Within r2SCAN, a Zn atom (bonded to 4 O; 3.28 Å from the defect) at interstitial H (charge -1; as H on metal; nearest metals Ga at 1.5 Å, Ga at 2.0 Å, Ga at 3.2 Å, Zn at 3.3 Å and Ga at 3.6 Å) in amorphous ternary oxide containing gallium and zinc in a mole ratio of 5 to 1 (remark: not checked against measurements; a learned potential made the glass; usually not the lowest form at this charge; includes a lasting rearrangement of the glass; without the cell's charged background, about 0.2 eV higher per unit of positive charge; with the core hole its sign may differ) is found to have a ΔEB(Zn 1s, initial state) with respect to the pristine-film Zn average of -0.21 eV and an initial-state chemical shift of the Zn 1s XPS binding energy from the same atom's defect-free value of -0.18 eV.